Computed values

Task: estimate the r2SCAN meta-GGA result for tetragonal AsCaNa [P4/nmm, No. 129].
Answer: total magnetic moment per atom 0.00 Bohr magnetons per atom

Task: estimate the r2SCAN meta-GGA result for tetragonal AuLuPd2 [P42/mmc, No. 131].
Answer: total magnetic moment per atom 0.00 Bohr magnetons per atom

Task: estimate the r2SCAN+U result for tetragonal F4Ni [I41md, No. 109].
Answer: total magnetic moment per atom 0.00 Bohr magnetons per atom

Task: estimate the r2SCAN meta-GGA result for tetragonal BaH6IrK [P4/nmm, No. 129].
Answer: total magnetic moment per atom 0.00 Bohr magnetons per atom

Q: What does r2SCAN+rVV10 give for monoclinic KNO2W [C2/c, No. 15]?
A: The total magnetic moment per atom is 0.00 Bohr magnetons per atom.

Q: What does r2SCAN meta-GGA give for monoclinic BiHo6O6Sb [Cm, No. 8] (remark: 4f moments left out)?
A: The total magnetic moment per atom is 0.00 Bohr magnetons per atom.

Q: What does r2SCAN meta-GGA give for orthorhombic InS [Pbca, No. 61]?
A: The total magnetic moment per atom is 0.00 Bohr magnetons per atom.

Task: estimate the r2SCAN meta-GGA result for Ti5Sn3Se [P63/mcm].
Answer: total magnetic moment per atom 0.00 Bohr magnetons per atom

Task: estimate the DFT (PBEsol) result for NaYO2 [R-3m].
Answer: total magnetic moment per atom 0.00 Bohr magnetons per atom

Q: What does r2SCAN+rVV10 give for CdSb7As [Cm]?
A: The total magnetic moment per atom is 0.00 Bohr magnetons per atom.

Task: estimate the vdW-DF3-opt2 result for monoclinic ClKO3 [P21/m, No. 11].
Answer: total magnetic moment per atom 0.00 Bohr magnetons per atom

Q: What does HSE06+D3 give for brucite H2MgO2?
A: The total magnetic moment per atom is 0.00 Bohr magnetons per atom.

Q: What does r2SCAN meta-GGA give for L10 GaTi?
A: The total magnetic moment per atom is 0.00 Bohr magnetons per atom.

Task: estimate the r2SCAN meta-GGA result for Cs2H(SH) [Amm2].
Answer: total magnetic moment per atom 0.00 Bohr magnetons per atom

Q: What does r2SCAN+rVV10 give for trigonal Hf2N2S [P-3m1, No. 164]?
A: The total magnetic moment per atom is 0.00 Bohr magnetons per atom.

Task: estimate the r2SCAN meta-GGA result for LiBaN [P42/mmc].
Answer: total magnetic moment per atom 0.00 Bohr magnetons per atom

Q: What does r2SCAN meta-GGA give for orthorhombic GaLiO2 [Pna21, No. 33]?
A: The total magnetic moment per atom is 0.00 Bohr magnetons per atom.

Q: What does r2SCAN meta-GGA give for LiTlCdO3 [Imm2]?
A: The total magnetic moment per atom is 0.00 Bohr magnetons per atom.

Task: estimate the r2SCAN+rVV10 result for CsNaCuI3 [Cmcm].
Answer: total magnetic moment per atom 0.00 Bohr magnetons per atom

Task: estimate the rev-vdW-DF2 result for rhombohedral Br3Cl6Ga [R32, No. 155].
Answer: total magnetic moment per atom 0.00 Bohr magnetons per atom

Q: What does r2SCAN+rVV10 give for hexagonal CaNaSb [P63/mmc, No. 194]?
A: The total magnetic moment per atom is 0.00 Bohr magnetons per atom.

Task: estimate the r2SCAN+rVV10 result for Sr2PbO4-type Cd2O4Sn.
Answer: total magnetic moment per atom 0.00 Bohr magnetons per atom

Q: What does r2SCAN meta-GGA give for trigonal B2NaP2 [P-3m1, No. 164]?
A: The total magnetic moment per atom is 0.00 Bohr magnetons per atom.

Task: estimate the r2SCAN+rVV10 result for tetragonal Ag2KPS4 [I-42m, No. 121].
Answer: total magnetic moment per atom 0.00 Bohr magnetons per atom

Q: What does r2SCAN+rVV10 give for triclinic Cl3Sc2Se3Y [P-1, No. 2]?
A: The total magnetic moment per atom is 0.00 Bohr magnetons per atom.

Task: estimate the r2SCAN meta-GGA result for RbGaSi2O6 [C2221].
Answer: total magnetic moment per atom 0.00 Bohr magnetons per atom

Task: estimate the r2SCAN+rVV10 result for rhombohedral CeKO6RbTe [R3, No. 146].
Answer: total magnetic moment per atom 0.00 Bohr magnetons per atom

Task: estimate the r2SCAN+rVV10 result for hexagonal Cl2LiY [P63/mmc, No. 194].
Answer: total magnetic moment per atom 0.00 Bohr magnetons per atom

Q: What does r2SCAN meta-GGA give for tetragonal O6SU [P4122, No. 91]?
A: The total magnetic moment per atom is 0.00 Bohr magnetons per atom.

Task: estimate the r2SCAN meta-GGA result for trigonal Li2N2Ta [P-3m1, No. 164].
Answer: total magnetic moment per atom 0.00 Bohr magnetons per atom

Task: estimate the r2SCAN meta-GGA result for tetragonal AgBa2Cl2O2 [I4/mmm, No. 139].
Answer: total magnetic moment per atom 0.00 Bohr magnetons per atom

Task: estimate the r2SCAN meta-GGA result for orthorhombic Co2Ge4YZr [Immm, No. 71].
Answer: total magnetic moment per atom 0.00 Bohr magnetons per atom